First-principles data

HSE06 hybrid DFT gives a (10-10) slab of trigonal FeCo3Pd2 in P-3m1, #164 (9.1 Å thick film) a density of electronic states g(E) within roughly 0.2 eV on either side of the Fermi level of 0.301 states/eV per atom, a spin polarization P close to the Fermi level of -22.96 % and a maximum local spin moment of 3.186 Bohr magnetons.

r2SCAN meta-GGA predicts that the (110) surface of TaMn4Al3 in P4/mmm (4.2 Å film) (remark: doubtful) has a density of electronic states g(E) within roughly 0.2 eV on either side of the Fermi level of 0.772 states/eV per atom and a spin polarization P close to the Fermi level of -20.82 %.

vdW-DF-cx predicts that a (001) slab of monoclinic CoNi in C2/m, #12 (15.1 Å thick film) has a density of electronic states g(E) within roughly 0.2 eV on either side of the Fermi level of 1.139 states/eV per atom, a spin polarization P close to the Fermi level of -72.92 % and a maximum local spin moment of 1.711 Bohr magnetons.

vdW-DF-cx predicts that a (100) slab of orthorhombic Ca2Pd2Cu in Fdd2, #43 (9.6 Å thick film) has a density of electronic states g(E) within roughly 0.2 eV on either side of the Fermi level of 0.365 states/eV per atom.

HSE06 hybrid DFT gives a (001) slab of orthorhombic Hf2Zn3 in Cmcm, #63 (6.3 Å thick film) a density of electronic states g(E) within roughly 0.2 eV on either side of the Fermi level of 0.748 states/eV per atom.

GGA-PBEsol predicts that a (110) slab of tetragonal Fe2Co2Ni in I4mm, #107 (3.5 Å thick film) has a density of electronic states g(E) within roughly 0.2 eV on either side of the Fermi level of 1.284 states/eV per atom, a spin polarization P close to the Fermi level of -74.60 % and a maximum local spin moment of 2.908 Bohr magnetons.

DFT-LDA gives a (001) slab of orthorhombic MoSi2 in Pnma, #62 (16.7 Å thick film) a density of electronic states g(E) within roughly 0.2 eV on either side of the Fermi level of 0.194 states/eV per atom.

r2SCAN meta-GGA gives a (11-20) surface slab of Ta2VC2 (ca. 9 Å thick, in the ordered crystal's own setting) a density of electronic states g(E) within roughly 0.2 eV on either side of the Fermi level of 0.580 states/eV per atom.